Formula	Symmetry	Case	Method	Remark	Result
Ir(EtCp)(chd) adsorbed on Ir(111) precovered with 1.2 (EtCp) per nm²	-	1.61 nm² cell, chd: 1,3-cyclohexadiene	r2SCAN+rVV10//rev-vdW-DF2	the same calculation in rev-vdW-DF2 missed its lab check on clean surfaces	adsorption energy E_ads (negative = bound) -1.33 eV; change in adsorbate binding energy from the clean surface (positive = weakened, negative = strengthened) 0.38 eV
a-InGaZnO4 (low density, 4.75 g/cc)	-	O atom (of a hydroxyl; neighbours Ga at 1.90 Å (which has 4 O), Zn at 2.07 Å (5 O), In at 2.52 Å (5 O); H at 0.972 Å; 0.97 Å from the defect) at interstitial H (charge -1; as a hydroxyl; nearest metals Ga at 2.5 Å, Zn at 2.5 Å, Ga at 2.9 Å, Zn at 2.9 Å and Zn at 3.2 Å)	r2SCAN	such values missed their lab check; a learned potential made the glass; metals trap two of the electrons, and in HSE06 such forms are almost never as stable as charge +1; includes a lasting rearrangement of the glass	C_Q(¹⁷O) -6.52 MHz; EFG asymmetry parameter η 0.59
Al(CH3O)I2 adsorbed on Al-terminated Al3Ta(110)	-	-	detailed balance with unit sticking on rev-vdW-DF2	this method missed its lab check on binding energies	log10 k_des (s⁻¹) at 200 °C -13.5; log10 k_des (s⁻¹) at 300 °C -8.0; log10 k_des (s⁻¹) at 400 °C -4.1
the gas-phase reaction Sr(allyl)2 → Sr(allyl) + allyl	-	-	CCSD(T)//PBE0-D3(BJ)	not checked against measurements; the program warned about an electronic state	enthalpy of bond dissociation at 298 K 236.2 kJ/mol
3C-SiC	F-43m	interstitial Si, 3C polytype, charge +1, spin 1/2, about Cs symmetry, nucleus: Si with 4 C at 1.85 to 1.97 Å and 1 Si at 2.48 Å, 2.48 Å from the atom with the most spin, mean of 2 alike	PBEsol on HSE06 geometries	this charge is never the stable one; the state is in doubt	spin-up minus spin-down electron count in the atom's Voronoi cell 0.035 electrons
breakup of the free negative ion Ru(CO)⁻ into CO and a singly charged ruthenium anion	-	-	ωB97M-V//ωB97X-D3(BJ)	not checked against measurements; unsure, as CCSD(T) disagrees; an atom's spin-orbit lowering may be too small	0 K dissociation energy 1.87 eV
gas-phase dissociative electron attachment e⁻ + GaCl2(StBu) → GaCl(StBu)⁻ + Cl	-	-	r2SCAN-D4//ωB97X-D3(BJ)	not checked against measurements	thermochemical onset at 0 K 1.72 eV
carbon–nickel neutral-atom pair in isolation	-	best candidate found for the electronic ground state	scalar-relativistic r2SCAN	-	highest occupied molecular orbital energy at a separation of 0.1 Å -6.37 eV; highest occupied molecular orbital energy at a separation of 0.125 Å -6.34 eV; highest occupied molecular orbital energy at a separation of 0.15 Å -6.42 eV; highest occupied molecular orbital energy at a separation of 0.2 Å -6.12 eV; highest occupied molecular orbital energy at a separation of 0.25 Å -6.01 eV; highest occupied molecular orbital energy at a separation of 0.3 Å -6.08 eV
Ru(0001) with adsorbed CF4 and no other surface species or termination layer	-	molecular adsorbate, areal density 0.99 nm⁻²	r2SCAN+rVV10	this method missed its lab check	adsorption energy (negative if bound) -0.24 eV
the reaction cyclo[C(CH2)CHCHCHCHCH]* + O* → cyclo[C(CH)CHCHCHCHCH]* + OH* on Mo(110)	-	-	r2SCAN+rVV10//rev-vdW-DF2	not checked against measurements	reaction energy relative to isolated adsorbed species, without coadsorbate interactions 1.02 eV
dissociative ionization channel Li(allyl)(g) + e⁻ → Li(g) + allyl⁺(g) + 2 e⁻	-	-	PBE0-D3(BJ)//ωB97X-D3(BJ)	not checked against measurements	thermochemical onset at 0 K 10.20 eV
methylated amorphous SiO2 (a model of SiOCH), with 2.8 Si-CH3 and 1.4 OH per nm²	-	reaction Ru(C6H6)(chd) → Ru(C6H6)* + chd (with further changes of bonds; Ru(C6H6)(chd) = (benzene)(1,3-cyclohexadiene)ruthenium), 1.45 nm² cell	optB88-vdW//r2SCAN+rVV10	r2SCAN+rVV10 missed its lab check on barriers; a lower path may exist; one patch of a glass that a learned potential made; other bonds change too; the slab may have a lower form	Ea from the adsorbed state 1.93 eV; TS energy relative to separated reactants 0.96 eV
the gas-phase reaction Hf(CH3)2Cp2 + cyclo[CH2SiH2CH2SiH2] → Hf(CH2SiH2CH2SiH2CH3)(CH3)Cp2	-	second reactant: a molecular model of a carbosilane ring of two Si; surface modeled: a low-k organosilicate	r2SCAN-D4//ωB97X-D3(BJ)	not checked against measurements	enthalpy of reaction at 298 K -105.1 kJ/mol
bare RuAl(110)	-	C atom (bonded to H, C and N, and to Ru of the surface; one of 2 alike) of intact adsorbed pyrrole, coverage 1.00 per nm²	r2SCAN ΔSCF on r2SCAN+rVV10 geometries	not checked against measurements	core-level C 1s binding-energy shift (relative to C bonded to H, N and C in gaseous pyrrole, after adding the adsorbate-free surface's work function) -1.11 eV; initial-state part of the C 1s shift (relative to C bonded to H, N and C in gaseous pyrrole, after adding the adsorbate-free surface's work function) 1.81 eV; final-state (screening) part of the C 1s shift (relative to C bonded to H, N and C in gaseous pyrrole, after adding the adsorbate-free surface's work function) -2.92 eV
co-substituted orthorhombic HfO2 (space group Pbcn, No. 60) with 6.25% Sc occupancy of the cation sites and 3.12% F occupancy of the anion sites	-	stress-free, Hf30Sc2O62F2 SQS supercell, one configuration	PBEsol	not checked against measurements	shortest pseudocubic lattice parameter 4.904 Å; bpc (apc ≤ bpc ≤ cpc) 5.204 Å; longest pseudocubic lattice parameter 5.715 Å
(100) slab in vacuum with 4 cation layers cleaved from bulk α-PbO2-type TiO2 (space group Pbcn)	-	indices defined for lattice constants 4.5, 5.5, 4.9 Å, nothing adsorbed	r2SCAN+rVV10	not checked against measurements	diagonal component of the surface stress tensor along the 4.88 Å cell edge (tension positive) -5.89 N/m; surface stress τ transverse to the 4.88 Å unit-cell edge (τ > 0 tensile) -1.32 N/m; magnitude of the surface shear stress along the 4.88 Å cell edge 0.00 N/m
FeCl(CO)2(g) dissociating to FeCl(CO)(g) and CO(g)	-	-	CCSD(T)//ωB97X-D3(BJ)	not checked against measurements; a ground state's spin is unsure	0 K bond dissociation energy 0.72 eV
partially Br-substituted Si(100)-(2×1):H (one H per dimer atom, 1.7 H nm⁻² exchanged for Br)	-	reaction H(surface) + 1/2 Br2(g) → Br(surface) + 1/2 H2(g), 1.18 nm² surface cell	HSE06//r2SCAN+rVV10	r2SCAN+rVV10 missed its lab check on metals	integral reaction energy at this coverage, averaged from zero coverage -1.26 eV
vapor-phase elimination of atomic F from InFI to give InI	-	-	PBE0-D3(BJ)//ωB97X-D3(BJ)	not checked against measurements	0 K bond dissociation energy 2.84 eV
Si2H6* → 2 SiH3* on Ni/Si-terminated NiSi(111)	-	-	r2SCAN+rVV10//rev-vdW-DF2	not checked against measurements	reaction energy relative to isolated adsorbed species, without coadsorbate interactions -1.47 eV
Al	Fm-3m	jump of one solute Nb atom into a neighboring Al vacancy, 2.83 Å jump with fractional vector 0, 0.5, 0.5	PBEsol	not checked against measurements	migration barrier 1.61 eV
the gas-phase ion-pair formation e⁻ + SiMe2(NMe2) → SiMe2⁺ + NMe2⁻ + e⁻	-	-	CCSD(T)//ωB97X-D3(BJ)	not checked against measurements	thermochemical onset at 0 K 10.25 eV
SiH2I2 adsorbed on bare CoSi2(111), ending in a Si-Co-Si trilayer	-	coverage 0.91 per nm², reacted: split into SiH2 (on Co and Si) and 2 × I (on Co and Si), 2 I-Si bonds opened	rev-vdW-DF2	not checked against measurements; other products may be lower	reaction energy for chemisorption from the gas, with reaction at the surface (negative = exothermic) -2.42 eV
m-Hf0.5Zr0.5O2 (010) slab in vacuum (P21/c, 6 cation layers)	-	layered Hf/Zr ordering, 1 adsorbed H2O per face, 27 Å² surface cell	r2SCAN on r2SCAN+rVV10 geometries	the same calculation in r2SCAN+rVV10 missed its lab check	surface energy γ (mean of both faces, relative to the crystal and free H2O at 0 K) 0.65 J/m²; adsorption energy per H2O relative to the bare film (negative if favorable) -1.352 eV
the gas-phase dissociative ionization e⁻ + Si(nPr)F2 → Si(nPr)F + F⁺ + 2 e⁻	-	-	B2GP-PLYP-D3(BJ)//ωB97X-D3(BJ)	not checked against measurements	thermochemical onset at 0 K 22.58 eV
CH3F adsorbed on hydroxylated monoclinic ZrO2(-111), with 4.5 bridging OH per nm²	-	coverage 0.75 per nm², intact	rev-vdW-DF2//r2SCAN+rVV10	not checked against measurements	adsorption energy (negative if bound) -0.52 eV
H-atom loss on electron ionization of gaseous TaHCl4 (products: TaCl4⁺ + H + 2 e⁻)	-	-	ωB97M-V//ωB97X-D3(BJ)	not checked against measurements	thermochemical onset at 0 K 9.65 eV
ZnO	-	Co_Zn, charge 0, spin 3/2, about C3v symmetry, nucleus: O with 4 Zn at 1.97 to 1.98 Å, 3.22 Å from the atom with the most spin	r2SCAN on HSE06 geometries	in a test radical the isotropic part was over 25% off the all-electron value	isotropic hyperfine interaction with the oxygen-17 nucleus -0.15 MHz; oxygen-17 anisotropic hyperfine constant b, defined by A∥ = a + 2b -0.36 MHz
a shorted capacitor of polar (Pca21) Hf0.5Zr0.5O2 (111) between Ru(0001) electrodes	-	6 cation planes thick, ordered alloy, hcp Ru strained to fit the film, abrupt single-domain model, polarization counted from cubic fluorite, with 1/2 O added and 1/2 H added for each outermost cation at its top interface, polarized away from the top interface	r2SCAN+rVV10	not checked against measurements; includes any change in the interface's reconstruction	energy change from the stoichiometric interface (relative to O2 and H2 at 0 K, uncorrected) -2.75 eV per OH added
gas-phase reaction SeH(NCO) → Se + HNCO	-	-	ωB97M-V//PBE0-D3(BJ)	not checked against measurements	reaction enthalpy at 298 K 89.7 kJ/mol; ΔrG (298 K, 1 bar) 57 kJ/mol; ΔrG (500 K, 1 bar) 34 kJ/mol; ΔrG (700 K, 1 bar) 11 kJ/mol
atomic nitrogen (one atom) on free-standing single-layer graphene with one V_C defect	-	-	rev-vdW-DF2 on r2SCAN+rVV10 geometries	barely checked against measurements	binding energy at the most stable site (relative to the free atom, positive if bound) 11.98 eV; energy relative to ½ N2 (at its deepest site) -6.87 eV; energy relative to an adatom on the pristine sheet (at its deepest site) -11.20 eV
Pd2Si	P-62m	H bound to the Si vacancy, lowest-energy V_Si site, H neighbors: 3 Pd, incl. E_f(V_Si), μ_H from H2(g), μ_Si from pure Si	r2SCAN	not checked against measurements	dissolution energy neglecting zero-point vibrations 2.26 eV; dissolution energy including zero-point vibrational energy 2.27 eV